Calculated properties

1. WPd3Cu2 in P4/mmm, (110) surface, 5.9 Å film: HSE06 work function 4.6 eV
2. Co-Pt-Ni compound Co₂PtNi₂, (001)-oriented film, ~8 Å slab cut parallel to {110} of the tetragonal parent structure, with Pd occupying the outermost Co sites: r2SCAN work function 4.3 eV
3. FeCoNi2 in P-3m1, (11-20) surface, 4.9 Å film: EV93 work function 3.8 eV
4. tetragonal Nb-Ni-Al compound NbNi₄Al₅ in P4/mmm, #123, (101) surface plane, film thickness 8.4 Å: HISS+SOC work function 4.3 eV